First-principles data

V2MoO8 (Cmm2, orthorhombic), (001)-plane biaxial strain: +1%; PBEsol+U; calculated smallest direct gap 1.646 eV
CaZrTiPt2 (I-4m2, tetragonal); HSE06; elastic constant C33 156.7 GPa; elastic constant C44 34.73 GPa; Poisson's ratio (Hill average) 0.345; longitudinal speed of sound in a polycrystal 4.437 km/s; transverse speed of sound in a polycrystal 2.159 km/s; elastic Debye temperature 259.5 K
Zr2NiIn (P4/mmm); PBEsol (remark: without LO-TO splitting); top optical phonon 170 cm-1
Hg2SnSiAs4 (I-4, tetragonal); SCAN (remark: doubtful: it includes the strain energy of another functional's geometry); energy of formation 0.0 eV/atom
VCl2 (vanadium(II) chloride) (C2/m, monoclinic), +1.5% shear, axes [010] and [001]; PBEsol+DMFT; largest lasting moment of a d shell in the paramagnet 2.964 μB; largest instantaneous moment of a d shell 3.044 μB
MgSc2GeO6 (R3), on the lattice of MgSc2SnO6; PBEsol; lowest optical phonon at the zone centre (negative if imaginary) 162.4 cm⁻¹; mean electronic relative permittivity 4.417; long-wavelength refractive index (mean over directions) 2.102; birefringence (extraordinary less ordinary index) -0.044
Pb2HfTiO6 (Imm2, orthorhombic), external pressure of 12 GPa; HISS+SOC (remark: without LO-TO splitting); top optical phonon 915 cm-1
LuZnGa2 (P4/mmm, tetragonal); SevenNet-0 (machine-learned potential); shear modulus (Hill average) 26.68 GPa; Young's modulus (Hill average) 70.76 GPa; elastic constant C11 93.14 GPa; elastic constant C12 58.12 GPa; elastic constant C13 52.86 GPa; elastic constant C33 97.21 GPa